Computed values

DFT (r2SCAN) predicts that a phosphorus atom occupying an oxygen lattice site (site 1 of 3) in monoclinic gallium aluminum oxide Ga2Al3O8 (space group C2/m, No. 12) (1 in every 16 substituted) has an electronic DOS in a window of about ±0.4 eV centered on the Fermi energy of 0.102 states/eV per atom.
vdW-DF2 predicts that post-perovskite RuCaO3 has an electronic DOS in a window of about ±0.4 eV centered on the Fermi energy of 0.816 states/eV per atom.
DFT (PBEsol) gives a phosphorus atom occupying a copper lattice site in orthorhombic calcium copper oxide Ca2CuO3 (space group Immm, No. 71) (1 in every 5 substituted) an electronic DOS in a window of about ±0.4 eV centered on the Fermi energy of 0.126 states/eV per atom.
WC predicts that hexagonal barium germanide BaGe2 (space group P6/mmm, No. 191) (remark: doubtful) has an electronic DOS in a window of about ±0.4 eV centered on the Fermi energy of 0.516 states/eV per atom.
DFT (r2SCAN) gives a neutral nitrogen monovacancy (site 2 of 4) in rhombohedral NbTi4CN4 (space group R3m, No. 160) (supercell of 40 atoms) an electronic DOS in a window of about ±0.4 eV centered on the Fermi energy of 0.378 states/eV per atom.
r2SCAN+SOC gives neutral antisite tungsten on the titanium sublattice (next to 8 Ti and 6 W) in monoclinic intermetallic Ti3W5 (space group C2/m, No. 12) (supercell of 24 atoms) an electronic DOS in a window of about ±0.4 eV centered on the Fermi energy of 0.876 states/eV per atom.
DFT (PBEsol) gives a calcium atom occupying a strontium lattice site in monoclinic strontium iridium germanide SrIrGe2 (space group C2/c, No. 15) (1 in every 8 substituted) an electronic DOS in a window of about ±0.4 eV centered on the Fermi energy of 0.471 states/eV per atom.
hybrid DFT (HSE06) gives an iron atom occupying a manganese lattice site in L21 AlCo2Mn (1 in every 8 substituted) an electronic DOS in a window of about ±0.4 eV centered on the Fermi energy of 0.579 states/eV per atom, a degree of spin polarisation around EF of -42.85 %, a M_tot per cell of 41.41 μ_B and a largest single-site spin moment (m_max) of 3.445 μ_B.
r2SCAN-L predicts that HfPt7 (space group C2/m) has an electronic DOS in a window of about ±0.4 eV centered on the Fermi energy of 0.807 states/eV per atom.
DFT (PBEsol) gives an yttrium atom occupying a lanthanum lattice site in tetragonal Co2LaBP (space group I4mm, No. 107) (1 in every 5 substituted) an electronic DOS in a window of about ±0.4 eV centered on the Fermi energy of 0.606 states/eV per atom.
TASK predicts that orthorhombic hafnium zirconium niobium nitride Hf2ZrNbN4 (space group Pmm2, No. 25) has an electronic DOS in a window of about ±0.4 eV centered on the Fermi energy of 0.299 states/eV per atom.
DFT (r2SCAN) gives Mg5Rh6Bi (space group Cmmm) an electronic DOS in a window of about ±0.4 eV centered on the Fermi energy of 0.353 states/eV per atom.
r2SCAN+rVV10 predicts that an arsenic atom occupying a germanium lattice site (7-fold site) in rhombohedral yttrium platinum aluminum germanide Y2PtAl6Ge4 (space group R-3m, No. 166) (1 in every 16 substituted) has an electronic DOS in a window of about ±0.4 eV centered on the Fermi energy of 0.239 states/eV per atom.
hybrid DFT (HSE06) predicts that Zr2TiNbN4 (space group P-6m2) has an electronic DOS in a window of about ±0.4 eV centered on the Fermi energy of 0.305 states/eV per atom.
BEEF-vdW gives PtCoO2 (space group R-3m) an electronic DOS in a window of about ±0.4 eV centered on the Fermi energy of 0.297 states/eV per atom.
DFT-LDA predicts that Te substituting for Cl in Ag2ClF2 (space group Fddd) (1 in 6) has an electronic DOS in a window of about ±0.4 eV centered on the Fermi energy of 0.515 states/eV per atom.
DFT (r2SCAN) gives a neutral Pd vacancy (site 3 of 4) in MnPd9Ga2 (space group P4/mmm) (48-atom cell) (remark: not the ground state) an electronic DOS in a window of about ±0.4 eV centered on the Fermi energy of 0.716 states/eV per atom, a degree of spin polarisation around EF of -1.91 % and a largest single-site spin moment (m_max) of 4.221 μ_B.
r2SCAN+SOC predicts that an yttrium atom occupying a strontium lattice site in tetragonal intermetallic SrMgPt2Zn (space group I-4m2, No. 119) (1 in every 5 substituted) has an electronic DOS in a window of about ±0.4 eV centered on the Fermi energy of 0.362 states/eV per atom.
DFT (PBEsol) predicts that Si substituting for Ge (4-fold site) in La2Zn4SnGe3 (space group C222) (1 in 9) has an electronic DOS in a window of about ±0.4 eV centered on the Fermi energy of 0.414 states/eV per atom.
DFT (PBEsol) predicts that a calcium atom occupying a strontium lattice site in orthorhombic strontium copper oxide Sr2Cu3O5 (space group Cmmm, No. 65) (1 in every 8 substituted) has an electronic DOS in a window of about ±0.4 eV centered on the Fermi energy of 0.265 states/eV per atom.
r2SCAN+rVV10 gives a gallium atom occupying a cobalt lattice site in cubic manganese cobalt germanide Mn2CoGe (space group F-43m, No. 216) (1 in every 8 substituted) an electronic DOS in a window of about ±0.4 eV centered on the Fermi energy of 0.786 states/eV per atom, a degree of spin polarisation around EF of -50.52 %, a M_tot per cell of 66.23 μ_B and a largest single-site spin moment (m_max) of 3.694 μ_B.
DFT (r2SCAN) predicts that Cd substituting for In (next to 2 Hg and 4 Te) in In2HgTe2 (space group P-1) (1 in 12) has an electronic DOS in a window of about ±0.4 eV centered on the Fermi energy of 0.329 states/eV per atom.
DFT-LDA predicts that rhombohedral intermetallic Nb2Mn3Pt (space group R-3m, No. 166) has an electronic DOS in a window of about ±0.4 eV centered on the Fermi energy of 1.171 states/eV per atom.
DFT (r2SCAN) predicts that a neutral hafnium monovacancy in cubic hafnium ruthenium silicide Hf4Ru7Si6 (space group Im-3m, No. 229) (supercell of 34 atoms) has an electronic DOS in a window of about ±0.4 eV centered on the Fermi energy of 0.649 states/eV per atom.